According to r2SCAN meta-GGA, a Ga atom (with a share of the trapped electrons; neighbours O at 1.82, 1.88 and 1.90 Å; nearest metal In at 2.58 Å; 1.65 Å from the defect) at an O vacancy with one H 3.6 Å away (charge -1; as H on metal; the missing O was bonded to 1 In and 2 Ga; the metals nearest to the vacant site are In at 1.5 Å, Ga at 1.7 Å, In at 2.5 Å, Ga at 3.0 Å and Ga at 3.3 Å) in amorphous InGaO_x (In/Ga = 1/2) (remark: a learned potential made the glass; metals trap two of the electrons, and in HSE06 such forms are almost never as stable as charge +1) has an excess s-electron population in the atomic sphere over that of the same atom in the absence of the defect of 0.11.
At the r2SCAN meta-GGA level, a Zn atom (with a share of the trapped electrons; neighbours O at 1.93, 1.97 and 2.16 Å; nearest metal Zn at 2.38 Å; 1.95 Å from the defect) at an O vacancy (charge 0; the missing O was bonded to 5 Zn; nearest metals Zn at 1.9 Å, Zn at 2.0 Å, Zn at 2.1 Å, Zn at 2.4 Å and Zn at 2.6 Å) in amorphous GaZnO_x (Ga/Zn = 1/5) (remark: a learned potential made the glass) shows an excess s-electron population in the atomic sphere over that of the same atom in the absence of the defect of 0.07.